{"formula": "rhombohedral Al4C3", "sg": "R-3m", "case": "(10-11) surface, 5.8 Å film", "xc": "DFT-PBEsol", "remark": "doubtful: it includes the strain energy of another functional's geometry", "surface energy γ [J/m2]": 1.7}
{"formula": "orthorhombic NiGe", "sg": "Pnma", "case": "(001) surface, 8.6 Å film", "xc": "DFT (LDA)", "remark": "doubtful: it includes the strain energy of another functional's geometry", "surface energy γ [J/m2]": 1.9}
{"formula": "Os", "sg": "P63/mmc", "case": "(10-10) surface, 9.4 Å film", "xc": "DFT-r2SCAN", "remark": "doubtful: it includes the strain energy of another functional's geometry", "surface energy γ [J/m2]": 3.7}
{"formula": "LiBi2", "sg": "#63", "case": "(010) facet, 22.9 Å film", "xc": "rVV10", "remark": "doubtful: it includes the strain energy of another functional's geometry", "surface energy γ [J/m2]": 0.4}
{"formula": "GaAl2P2As", "sg": "#156", "case": "(11-20) facet, 7.8 Å film", "xc": "DFT-r2SCAN", "remark": "doubtful: it includes the strain energy of another functional's geometry", "surface energy γ [J/m2]": 0.9}
{"formula": "Mn2AlB2 MAB phase", "case": "(100) facet, 4.3 Å film", "xc": "SevenNet-0 (machine-learned potential)", "surface energy γ [J/m2]": 2.5}
{"formula": "ScAl2N3", "sg": "#164", "case": "(0001) facet, 12.7 Å film", "xc": "BLYP", "remark": "doubtful: it includes the strain energy of another functional's geometry", "surface energy γ [J/m2]": 0.6}
{"formula": "YAlSi", "sg": "#63", "case": "(110) facet, 14.8 Å film", "xc": "DFT-PBEsol", "surface energy γ [J/m2]": 1.6}
{"formula": "Hg2ZnS2Se", "sg": "#156", "case": "(11-20) facet, 10.4 Å film", "xc": "Stillinger-Weber (force field)", "surface energy γ [J/m2]": 0.7}
{"formula": "Sn2SeTe", "sg": "R-3m", "case": "(11-20) surface, 8.7 Å film", "xc": "revPBE", "remark": "doubtful: it includes the strain energy of another functional's geometry", "surface energy γ [J/m2]": 0.1}
{"formula": "NiSi", "sg": "#59", "case": "(001) facet, 4.7 Å film", "xc": "DFT-PBEsol", "surface energy γ [J/m2]": 1.9}
{"formula": "Ta2Si", "sg": "I4/mcm", "case": "(101) surface, 7.8 Å film", "xc": "DFT-PBE", "remark": "doubtful: it includes the strain energy of another functional's geometry", "surface energy γ [J/m2]": 2.7}